Simulation summary

r2SCAN ΔSCF on r2SCAN+rVV10 geometries predicts that an F atom (bonded to Si of the surface; one of 3 alike) of reacted octafluorocyclobutane (split into C4F5 (on N and Si) and 3 × F (on Si)) on bare β-Si3N4(0001) (coverage 0.67 per nm²) (remark: not checked against measurements; the surface is metastable, as it has a lower form; other products may be lower) has a core-level F 1s binding-energy shift (relative to F bonded to C in gaseous C4F8) of -3.32 eV, an initial-state part of the F 1s shift (relative to F bonded to C in gaseous C4F8) of -1.56 eV and a final-state (screening) part of the F 1s shift (relative to F bonded to C in gaseous C4F8) of -1.76 eV. r²SCAN gives one helium atom introduced into the amorphous WSi2 structure (one cell, highest-energy saddle of the lowest-barrier percolating path, nearby atoms: W 2.05 Å, Si 2.21 Å, Si 2.36 Å, ZPE omitted) (remark: not checked against measurements; for H in metallic glasses such barriers are mostly above the measured ones; a learned potential made the glass) an activation energy of permeation (per atom, from He gas) of 3.92 eV. HSE06 gives an O vacancy near the interface of ZrO2/SiO2 on the Si(001) substrate (a-ZrO2 region, 0.1 Å from interface 3 (second interface of SiO2 with ZrO2), 1-fold Si, 2-fold Zr coordinated) (remark: one site in one model) a net spin moment (charge state +2) of 0.00 μB and a shortest distance across the vacancy, Zr-Zr (charge state +2) of 3.39 Å. RPBE//rev-vdW-DF2 gives Si(CH3)3(OCH(CH2N(CH3)2)(CH3)) adsorbed on Cu(111) (remark: the same calculation in rev-vdW-DF2 missed its lab check) an adsorption energy (negative if bound) of 0.59 eV and a formation energy (against CH4(g), NH3(g), H2O(g), SiH4(g) and H2(g)) of 6.82 eV.